Computed values

At the PBEsol level, a (112̄0) thin film of CoFe₂Mn (roughly 7 Å in thickness, outermost Mn sites occupied by Ni) (remark: doubtful) shows an average nearest-neighbor distance of 2.371 Å, a vertical distance between the top and bottom atoms of 6.155 Å and a substituent–host nearest-neighbor distance in the film of 2.380 Å.
At the LDA level, the (112̄0) face of trigonal AlAuNiZr (P3̄m1) (10.6-Å-thick slab) shows a calculated E_gap of 0.00 eV.